Calculated properties

## Pt6NiCr2 [Fmmm]
r²SCAN results
formation energy from the elements: -0.31 eV atom⁻¹